Computed values

* BiEr2K3Te6 (space group C2/m, monoclinic): r2SCAN+rVV10 E_f -1.33 eV/atom
* PmSeCl (space group P21/m): r2SCAN+rVV10 energy separation between the two highest valence bands 0.36 eV
* In4Br7 (space group C2/c, monoclinic): r2SCAN bandgap (r2SCAN, SOC not included) 2.36 eV
* ThCe3K3Se8 (space group R-3m, rhombohedral): r2SCAN+rVV10 cell volume per atom 33.1 Å^3/atom